{"formula": "solid-phase SeOF2", "case": "molecular crystal, space group Pca21, 4 formula units per primitive cell", "xc": "rev-vdW-DF2", "remark": "the crystal's bond lengths may be wrong, to judge by measurements", "Se-O bond length (avg.) [Å]": 1.645, "Se-F bond length (avg.) [Å]": 1.783, "closest intermolecular Se···O contact [Å]": 2.59, "closest intermolecular Se···F contact [Å]": 2.89, "shortest intermolecular F···F distance [Å]": 2.85}